Formula  System  Theory  Remark  Result
Mo self-diffusion along the coincidence interface of Mo(110) with Ti(0001)  15:14 surface unit cells, twist angle 0.4°, in-plane strain in Ti of 1.4% and -0.6%  RPBE  the same calculation in r2SCAN missed its lab check; an idealized interface; may depend on the cell's width; metastable, as the host can rebuild around the defect; the interface's composition is only metastable; not relaxed in its magnetic state  Mo self-interstitial migration energy along [-111] 6.27 eV; Mo self-interstitial migration energy along [1-12] 5.85 eV
Mo self-diffusion along the Σ17 (530)[001] symmetric tilt grain boundary in bcc Mo  -  PBEsol  the same calculation in r2SCAN missed its lab check; may depend on the cell's width  Mo self-interstitial migration energy along [3-50] 1.28 eV
Mo self-diffusion along the coincidence interface of Mo(110) with bcc Ta(110)  9:8 surface unit cells, twist angle 19.5°, in-plane strain in Ta of 1.1% and 1.1%  r2SCAN  this method missed its lab check; an idealized interface; metastable, as the host can rebuild around the defect; the defect probably lies lower away from the interface; an atom of the conductor has entered the other material  Mo self-interstitial migration energy along [-111] 0.21 eV; Mo self-interstitial migration energy along [1-12] 0.21 eV
Mo self-diffusion along the coincidence interface of Mo(110) with Ta-terminated WC-type TaN(0001)  matched at 15:14 surface cells, rotated by 0.4°, TaN strained by 1.4% and -0.7%  PBEsol  the same calculation in r2SCAN missed its lab check; an idealized interface; metastable, as the host can rebuild around the defect  Mo self-interstitial migration energy along [-111] 0.81 eV; Mo self-interstitial migration energy along [1-12] 0.44 eV